Calculated properties

Compound  Symmetry  Case  Functional  Remark  Result
reaction C₂H₂* → 2 CH* on Al/Co-terminated CoAl(110) precovered with 4.4 AlCl per nm²  -  0.91 nm² cell  optB88-vdW//rev-vdW-DF2  the same calculation in rev-vdW-DF2 missed its lab check on clean surfaces' barriers; the barrier may be too high, as the path starts above the reactants' lowest state; any barrier to entering the layer is left out  saddle-point energy with respect to the gaseous reactant -1.18 eV
gaseous AsH2(SH)  -  name: (sulfanyl)arsine  binary-encounter-Bethe (BEB) theory on Hartree-Fock orbitals with an ωB97M-V threshold  not checked against measurements  electron-impact TICS at 10 eV 0.0614 Å²; electron-impact TICS at 12 eV 0.795 Å²
surface reaction Ru(CO)₄(ads) + O(ads) → Ru(CO)₃(ads) + CO₂(ads) on Ru(0001) bearing 5.0 preadsorbed O per nm²  -  1.59 nm² cell  harmonic transition-state theory on RPBE//rev-vdW-DF2  a ligand is bound by another atom than usual; the barrier may be too low, as DFT didn't follow the whole path; DFT didn't follow the whole path; may be too fast, as any rise to the separated fragments isn't counted  log₁₀(k1/s⁻¹), forward step, per site with θ = 1 for each adsorbed reactant, T = 200 °C -3.0; log₁₀(k1/s⁻¹), forward step, per site with θ = 1 for each adsorbed reactant, T = 300 °C 0.0; log₁₀(k1/s⁻¹), forward step, per site with θ = 1 for each adsorbed reactant, T = 400 °C 2.1
In-site Al with added F close to the a-HfO₂/a-In₂O₃ interface  -  3.0 Å into the amorphous In2O3 from interface 1  HSE06 hybrid DFT  one site in one model; includes a wider rearrangement of the stack; not checked against measurements  F dissociation energy to interstitial F 5.8 Å into a-In₂O₃, EF at the CBM of a-In₂O₃ 0.91 eV
Ta₂C (tantalum hemicarbide)  No. 164  iridium at the tantalum position (Ir(Ta))  optB86b-vdW on r²SCAN geometries  not checked against measurements  defect formation energy of dissolved Ir, chemical potentials fixed by bulk Ir and bulk Ta 1.77 eV
reaction Al(C2H5)3Cl* + ZrCpCl2* → Zr(C2H5)CpCl2* + Al(C2H5)2Cl* on Al-terminated D023-ZrAl3(110)  -  -  harmonic transition-state theory on rev-vdW-DF2  this method missed its lab check on barriers; a bond is so stretched that an adsorbate may be little more than its pieces; further bonds break past the saddle  log10 of the reverse rate constant in s⁻¹ at 300 °C, per site at unit coverages -0.5
ordered In₀.₂₅Al₀.₇₅P  No. 215  boron at the aluminum position (B(Al)), an ordered alloy  r2SCAN meta-GGA  -  Bader charge of the B atom in charge state 0 0.56 e
HfO₂/SiO₂/Si(110)  -  Si atom (bonded to 3 O at 1.71 Å and 1 Hf at 3.13 Å; 1.3 Å from the defect's centre; 1.6 Å into the amorphous SiO2 from the Si/SiO2 interface at the channel's upper face) at an O vacancy (charge 0; 2.2 Å into the amorphous SiO2 from the SiO2/HfO2 interface nearest the channel's upper face) in a stack  r²SCAN ΔSCF on HSE06 geometries  atoms' shifts narrowly missed their lab check; one small model of the interface; the frozen core made Si's shifts 12% too large in test molecules; includes this model's interface dipole  Si 2p BE shift (zero at the mean line inside defect-free Si) 1.60 eV
amorphous In-Zn oxide (In:Zn = 1:5)  -  Zn atom (bonded to 4 O; 3.70 Å from the defect) (the lower in coupling of 2 such) at an O vacancy with one H 2.3 Å away (charge -1; as H on metal; the missing O was bonded to 1 In and 4 Zn; the metals nearest to the vacant site are Zn at 1.5 Å, Zn at 1.7 Å, Zn at 2.0 Å, Zn at 2.4 Å and In at 2.4 Å)  LAK on r²SCAN geometries  such values missed their lab check; a learned potential made the glass; it may ionize in a larger cell; metals trap two of the electrons, and in HSE06 such forms are almost never as stable as charge +1  ⁶⁷Zn quadrupolar coupling constant C_Q -22.5 MHz
unmodified RuAl (110) surface  -  ordered monolayer of the phosphonic acid C8H19O3P (R-PO(OH)2 → RPO3H* + ½ H2, R = octyl), 3.19 molecules per nm², 2 per cell  rev-vdW-DF2  r2SCAN+rVV10's magnetism here may be an artefact  number of gauche defects in the chains 0 per cell; average number of bonds to the surface 2 per molecule; mean d(O_mol–Al_surf) 1.89 Å; mean d(O_mol–Ru_surf) 2.23 Å
pre-reaction complex of the gas-phase protolysis WBr₄F + HF → WBr₃F₂ + HBr  -  doublet  PW6B95-D3(BJ)//ωB97X-D3(BJ)  not checked against measurements; strong spin-orbit coupling is left out  298 K enthalpy referenced to the isolated reactants -22.8 kJ/mol
bare bixbyite In2O3(111)  -  C atom (bonded to 3 H and N; one of 2 alike) of intact adsorbed SiMe3(NMe2), coverage 0.56 per nm²  r²SCAN on r²SCAN+rVV10 geometries  -  Bader effective charge of carbon in the ground state 0.25 e; Q_Bader of C (final state, incl. core-hole charge) -0.79 e; adsorbate Bader electron gain in the core-hole state (overstates charge transfer) 0.14; max–min spread in initial-state C 1s chemical shifts among like atoms 0.06 eV
an O vacancy in amorphous In-Ga oxide (In:Ga = 1:1)  -  180-atom sample no. 1  HISS + transition-state theory with r²SCAN prefactors  a learned potential made the glass; not checked against measurements  log10(D [cm²/s]) (q = +2, T = 100 °C) -24.7; log10(D [cm²/s]) (q = +2, T = 200 °C) -20.1
HfO2  Pca21  W on Hf's site, charge 0, spin 1, about C1 symmetry, nucleus: W with 7 O at 2.04 to 2.25 Å, part of the defect and with the most spin  HSE06 hybrid DFT  the electron may be partly the host's own  Voronoi atomic spin population ρ 1.532 electrons; site-projected net spin of s character (PAW sphere) 0.070 electrons; integrated p spin density inside the atomic PAW sphere 0.006 electrons; d-projected spin magnetization within the atom's PAW sphere 1.460 electrons; f-electron spin density integrated over the atomic PAW sphere 0.001 electrons
hydrogen-passivated Ge(100)-2×1 surface with one hydrogen atom on each dimer atom  -  etch step (*Ge)GeH3 + *Ge-H → *Ge + *Ge + GeH4(g) (GeH4 leaving, with a neighbour's H; once the site has reacted with 2 H2), 1.28 nm² cell  r²SCAN+rVV10  its k-points omit Γ, so the gap may be too wide; may include the relief of strain in an etched pit  vacuum-aligned highest occupied level of the product slab, free of gaseous products -5.07 eV; vacuum-referenced energy of the slab's lowest unoccupied state after reaction and desorption of any volatile product -4.61 eV
substitutional Si on the Se site in a freestanding pentagonal PdSe₂ monolayer  -  -  r²SCAN+rVV10  a lower bound, as the guest's own compounds aren't counted; not checked against measurements  neutral-state formation energy, Se-rich, relative to Si in the cubic diamond structure (Fd-3m) 0.65 eV; neutral-state formation energy, Pd-rich, relative to Si in the cubic diamond structure (Fd-3m) 0.39 eV
hydroxylated monoclinic ZrO2(-111), with 2.3 terminal OH, 2.3 bridging OH and 2.3 H2O per nm²  -  reaction O-H* + WF6 → O-WF5* + HF (first ligand exchange), 1.33 nm² cell  rev-vdW-DF2//r²SCAN+rVV10  r2SCAN+rVV10 missed its lab check on barriers; a higher saddle may lie on the way; the saddle covers only a later part of the step  activation energy Ea measured from the adsorbed state 0.50 eV; transition-state energy relative to the separated reactants -0.87 eV; overall barrier height including desorption, max(Ej − Ei) over all states i and later states j 0.55 eV
an O dangling bond (backed by two Hf) near the interface of amorphous HfO2 on monolayer WSe2  -  1.2 Å into the amorphous HfO2 from interface 2, total charge 0, reaction: O-H + H′2 → O-H′ + HH′  HSE06+D3(BJ)  one path at one site in one model; an end point may not be fully relaxed; more than one step, with one saddle converged; not checked against measurements  energy of the transition state with respect to a lone neutral passivated site and a free H₂ molecule 1.17 eV
hydroxyl-covered anatase TiO₂(001) with a terminal OH density of 4.7 × 10¹⁴ cm⁻²  -  C atom (bonded to N and 2 C; C-N 1.37 Å, C-C 1.40 to 1.41 Å) of intact adsorbed benzotriazole, coverage 0.78 per nm²  PBEsol ΔSCF on r²SCAN+rVV10 geometries  its lab check passed, but had no case like this; the real surface's full reconstruction is left out  C 1s binding energy (referenced to the vacuum level of the adsorbate-free surface, calibrated to one measured line) 291.28 eV
Cu (copper)  No. 225  solute Mg on the (100) surface, unreconstructed, with the step along [011], on the vicinal (9 -1 1) surface with terraces 11.4 Å wide, one Mg per 7.6 Å of step  r²SCAN+rVV10 on rescaled PBEsol geometries  this method missed its lab check; the binding is too near zero to tell its sign  terrace-to-step segregation energy (lowest-energy site on each, positive for enrichment at steps) -0.01 eV; ΔE_step per unit step length (Mg, terrace → step) 1 meV/Å; dilute-limit Boltzmann estimate of log10(best step site occupancy/best terrace site occupancy) at 25 °C -0.2; dilute-limit Boltzmann estimate of log10(best step site occupancy/best terrace site occupancy) at 200 °C -0.1; dilute-limit Boltzmann estimate of log10(best step site occupancy/best terrace site occupancy) at 400 °C -0.1
β-Si₃N₄(0001) (NH₂: 6.0 nm⁻², NH: 6.0 nm⁻²)  -  band of the skeletal bend at CH bonded to two C and Ru (mixed with the skeletal bend at Ru bonded to six C and N; skeletal bend at C bonded to O and Ru; the lower in wavenumber of 2 such; 2 modes per cell) at the reacting site after the step Ru(chd)(CO)3 → Ru(chd)(CO)2* + CO (chd = 1,3-cyclohexadiene), 1.5 nm² cell  r²SCAN+rVV10  the product may have lower forms  participation of the named motion in the band 37 %
amorphous In-Ga-Zn oxide (In:Ga:Zn = 1:3:2)  -  O atom (bonded to 1 In, 1 Ga and 1 Zn; 2.52 Å from the defect) at an O vacancy with one H 2.5 Å away (charge -1; as H on metal; the missing O was bonded to 2 In, 1 Ga and 1 Zn; the metals nearest to the vacant site are In at 1.8 Å, In at 1.9 Å, Ga at 2.3 Å, Zn at 2.5 Å and Zn at 3.7 Å)  r2SCAN meta-GGA  not checked against measurements; a learned potential made the glass; metals trap two of the electrons, and in HSE06 such forms are almost never as stable as charge +1; without the cell's charged background, about 0.2 eV higher per unit of positive charge; with the core hole its sign may differ  initial-state ΔBE(O 1s) vs. the O mean in the defect-free film -0.51 eV; O 1s binding energy shift without final-state effects, relative to the same atom in the absence of the defect -0.30 eV
ordered Hf₀.₅Zr₀.₅O₂  No. 65  cobalt at the hafnium position (Co(Hf))  DD-RSH-CAM  a further charge may be stable; this method missed its lab check  lowest stable charge state -2 e
hydroxylated rutile-SnO₂(110) carrying 4.7 terminal OH nm⁻² and 4.7 bridging OH nm⁻²  -  reaction O-H* + SiH3(NiPr2) → O-SiH3* + HNiPr2 (first ligand exchange), 1.29 nm² cell  HSE06-D3(BJ)//r²SCAN+rVV10  not checked against measurements; sensitive to the slab's thickness  E_ads of the unreacted molecule (negative = bound) -0.66 eV
hydroxylated α-cristobalite SiO₂(101) (single silanols, 4.9 OH/nm²)  -  surface O atom (bonded to H and Si, and to Zr of the adsorbate; 0.1 Å above the adsorbate-free surface's top heavy atom) beside the adsorbed product of the step O-Zr(NMe2)3* + H → O-Zr(NMe2)2(NMeCH2)* + H2 (earlier: Zr(NMe2)4 binds at O-H and loses NMe2 as HNMe2), coverage 0.61 per nm²  HSE06 ΔSCF on r²SCAN+rVV10 geometries  its lab check passed, but had no case like this; the product may have lower forms  O 1s binding energy (referenced to the vacuum level of the adsorbate-free surface, calibrated to one measured line) 538.99 eV; O 1s binding energy shift relative to the substrate peak 1.04 eV
wurtzite zinc oxide  No. 186  nitrogen-silver pair (N(O)–Ag(Zn)), charge +1, spin 1/2, about Cs symmetry, nucleus: O with 1 N at 1.27 Å and 2 Zn at 2.10 Å, 1.27 Å from the atom with the most spin  r²SCAN on HSE06 geometries  this charge is never the stable one; the ground state is unsure; in a test radical the isotropic part was over 25% off the all-electron value  isotropic ¹⁷O hyperfine constant A_iso -48.7 MHz; axial component of the ¹⁷O hyperfine tensor, (A∥ − A_iso)/2 29.1 MHz
bare (10-10) surface of GaN  -  band of the antisymmetric N-C stretch of CH3 bonded to N (mixed with the rock of CH3 bonded to N; the higher in wavenumber of 2 such; 2 modes per cell) at the reacting site after the step Hf(NMe2)4 → Hf(NMe2)3* + NMe2*, 1.0 nm² cell  rev-vdW-DF2  the product may have lower forms  bond length averaged over the stretching bonds 1.473 Å
amorphous In-Ga oxide (In:Ga = 2:1)  -  O atom (of a hydroxyl; neighbours In at 2.09 Å (which has 4 O), In at 2.35 Å (7 O), In at 2.53 Å (6 O); H at 0.974 Å; 0.97 Å from the defect) at interstitial H (charge -1; as a hydroxyl; nearest metals Ga at 2.3 Å, In at 2.4 Å, In at 2.5 Å, In at 2.7 Å and In at 2.8 Å)  r²SCAN ΔSCF  a learned potential made the glass; it may ionize in a larger cell; metals trap two of the electrons, and in HSE06 such forms are almost never as stable as charge +1; without the cell's charged background, about 0.2 eV higher per unit of positive charge  O 1s core-level binding energy shift relative to the O average in the defect-free film 0.87 eV
WOCl₄ + GeH₄ → WH(O)Cl₃ + GeH₃Cl (gas-phase ligand exchange)  -  -  PBE0-D3(BJ)//ωB97X-D3(BJ)  not checked against measurements; part of the path wasn't followed, so the barrier may be higher  Δ‡H at 298 K (singlet PES, referenced to separated reactants) 87.6 kJ/mol
transition state of the first step of aqueous silicon–nitrogen bond cleavage by HF₂⁻ in the silicon nitride model compound Si(OH)₃–NH₂  -  1 further explicit water, etchant at 1 mol/L, associative path; at this point: Si-F forms and H transfer  B3LYP-D4/C-PCM  -  d(Si–N) for the bond to the leaving group 1.727 Å; absolute value of the imaginary frequency 166 cm^-1; silicon–fluorine separation along the forming bond 2.203 Å; angle between the incoming and leaving groups at the reaction center 81 degrees
amorphous In-Zn-O with In:Zn = 1:3  -  In atom (bonded to 5 O; to 6 O without the defect; 2.20 Å from the defect) at an O vacancy (charge 0; the missing O was bonded to 1 In and 3 Zn; nearest metals Zn at 1.8 Å, Zn at 1.9 Å, In at 2.2 Å, Zn at 2.8 Å and Zn at 3.4 Å)  r2SCAN meta-GGA  not checked against measurements; a learned potential made the glass; with the core hole its sign may differ  initial-state ΔBE(In 1s) vs. the In mean in the defect-free film 0.07 eV; In 1s binding energy shift without final-state effects, relative to the same atom in the absence of the defect 0.44 eV
hydrogenated amorphous silicon-carbon alloy (a-SiC:H) with 42 at.% H (model composition Si₄₀C₄₄H₆₀)  -  reaction Si-C + H2S → Si-SH + H-C of one molecule with one Si-C bond, lowest found in a search over such bonds  r²SCAN on r²SCAN+rVV10 geometries  barely checked against measurements; the glass is a bond-switching model; probably about 0.2 eV too low, to judge by coupled cluster on molecules  saddle-point energy (isolated molecule + pristine glass taken as zero) 1.71 eV